Calculated properties

formula  system  method  remark  result
clean ruthenium (0001) surface  reaction [C4H9S]* + AlMe3 → Me* + [C4H9S]AlMe2 (AlMe3 = trimethylaluminium) at a full inhibitor layer of butanethiol (bound by BuSH → C4H9S* + ½ H2; 5.7 per nm²), A = 1.57 nm² per cell  rev-vdW-DF2//r²SCAN+rVV10  not checked against measurements  reaction energy (from the separated reactants to the adsorbed products) 1.27 eV; reaction energy (from the separated reactants to the separated products) 2.01 eV
amorphous oxide with a metal composition of In:Ga:Zn = 1:3:6  O atom (bonded to 2 Ga and 1 Zn at 1.82 to 2.04 Å) (the lower in coupling of 2 such), pristine, quenched model 1  LAK on r²SCAN geometries  such values missed their lab check; a learned potential made the glass  quadrupole coupling C_Q of ¹⁷O 4.61 MHz